DFT results

* HfWC (P3m1), substitutional boron on the carbon site, 1-in-9 replacement: DFT (PBEsol) DOS near EF (about ±0.4 eV) 0.512 states/eV per atom
* TiMoS4 (P-6m2), neutral molybdenum-on-sulfur antisite defect (next to 3 Mo), supercell of 24 atoms: rev-vdW-DF2 DOS near EF (about ±0.4 eV) 0.515 states/eV per atom
* GaAlNAs (Pmm2): DFT (PBE) DOS near EF (about ±0.4 eV) 0.146 states/eV per atom
* ordered W0.5Mo0.5N (Pmm2): DFT (PBEsol) DOS near EF (about ±0.4 eV) 0.518 states/eV per atom
* Zr2CS MAX phase (P63/mmc): DFT (PBEsol) DOS near EF (about ±0.4 eV) 0.228 states/eV per atom
* SnGeSi (P-3m1), substitutional boron on the silicon site, 1-in-8 replacement: DFT (r2SCAN) DOS near EF (about ±0.4 eV) 0.112 states/eV per atom
* L10 VIr (P4/mmm), under +0.75% of biaxial strain in the (001) plane: DFT (PBEsol) DOS near EF (about ±0.4 eV) 1.062 states/eV per atom
* PbCdSeS (I-4m2): DFT (LDA) DOS near EF (about ±0.4 eV) 0.162 states/eV per atom
* TaSi3C2Ge2 (Cm), Al substituting for Si (site 1 of 3), 1 in 9: DFT (r2SCAN) DOS near EF (about ±0.4 eV) 0.194 states/eV per atom
* LaIrSi3 (I4mm), neutral lanthanum vacancy defect, supercell of 25 atoms: DFT (r2SCAN) DOS near EF (about ±0.4 eV) 0.308 states/eV per atom
* WPt2 (Immm), neutral W vacancy, 27-atom cell: DFT (PBE) DOS near EF (about ±0.4 eV) 0.599 states/eV per atom
* Al2NP (R-3m), neutral O interstitial, 28-atom cell: DFT (r2SCAN) DOS near EF (about ±0.4 eV) 0.100 states/eV per atom
* TaMo2N3 (Pmm2), neutral N vacancy (site 3 of 4), 24-atom cell: DFT (PBE) DOS near EF (about ±0.4 eV) 0.405 states/eV per atom
* AuZnGa (P31m), Cu substituting for Au (next to 6 Ga and 3 Zn), 1 in 9: DFT (PBEsol) DOS near EF (about ±0.4 eV) 0.279 states/eV per atom
* Pd2Ga9Pb (P4/m), dopants on mutually distant sites: r²SCAN+rVV10 DOS near EF (about ±0.4 eV) 0.270 states/eV per atom, energy change ΔE on forming the pair from isolated defects 0.240 eV
* InGaAl2Se6 (R3): RPBE+D3 (remark: doubtful) DOS near EF (about ±0.4 eV) 0.022 states/eV per atom